{"compound": "hexagonal Ti", "space_group": "P6_3/mmc, No. 194", "system": "Zn_{i} migration", "method": "r2SCAN", "magnetic moment of Zn at the transition state [μB]": 0.01, "relaxation volume at the saddle point [Å³]": 17.1, "minimum Zn-Ti distance at the transition state [angstrom]": 2.35}